Calculated properties

Formula  Symmetry  System  Theory  Remark  ΔE_sub [eV]
Hf2TiPd2Ni2Sb4  P1  silver substitutional on nickel (Ag_Ni) (site 1 of 2), 1/6 substitution  r2SCAN+rVV10  -  1.55
teepleite (Na2H4BO4Cl)  -  tellurium substitutional on chlorine (Te_Cl), 1/4 substitution  SevenNet-l3i5 (machine-learned potential)  -  3.27
wurtzite-stannite Ag2HgSnS4  -  indium substitutional on tin (In_Sn), 1/4 substitution  PET-OMat-S (machine-learned potential)  -  0.01
Hf2Ti2BiSb  I4mm  gallium substitutional on antimony (Ga_Sb), 1/5 substitution  r2SCAN+D3(BJ)-ATM+SOC  doubtful: it includes the strain energy of another functional's geometry  0.15
Nb4ZnSi  P4/mcc  indium substitutional on silicon (In_Si), 1/4 substitution  PBEsol  -  3.25
WMoPtAl9  P312  zinc substitutional on aluminum (Zn_Al) (site 4 of 4), 1/27 substitution  PET-OMat-S (machine-learned potential)  -  0.19
InGaNAs  Cm  carbon substitutional on nitrogen (C_N) (next to 1 Ga and 3 In), 1/8 substitution  r²SCAN  -  1.81
MgCd4S3Se2  Cm  Mn substituting for Cd (next to 4 Se), 1 in 12  r2SCAN+rVV10  -  -0.46